| crystal | space group | system | functional | atomic volume [Å^3/atom] |
|---|---|---|---|---|
| In4GaAsP4 | Imm2 | - | GGA-PBEsol | 24.8 |
| Sc$_{2}$S$_{2}$Te | Immm | +3% biaxial strain in the (100) plane | r²SCAN | 26.4 |
| Ga$_{6}$P$_{3}$SbAs$_{2}$ | Cm | - | GFN1-xTB (tight binding) | 23.9 |
| Al2Se5 | C2/m | - | SCAN+rVV10 | 25.0 |
| ordered HgBr$_{1.5}$I$_{0.5}$ | Pmm2 | - | PET-OMAD-S+D3(BJ) (machine-learned potential) | 31.8 |
| Nb4AsP3 | Cm | - | r2SCAN+SOC | 16.4 |
| ZnIn$_{3}$BiTe$_{4}$ | P1 | - | r2SCAN+D3(BJ) | 34.6 |
| AuBiOTe | Cmme | - | PBEsol+D3(BJ) | 20.4 |
| In$_{2}$Al$_{2}$NP$_{3}$ | C2 | - | GFN1-xTB (tight binding) | 21.1 |
| TaRuCoPt | P2/m | - | HSEsol | 13.5 |
| W2SiGe | Pmmm | - | PET-OMAD-S (machine-learned potential) | 14.8 |
| vanadium(II) bromide | P$\bar{3}$m1 | - | BEEF-vdW | 28.1 |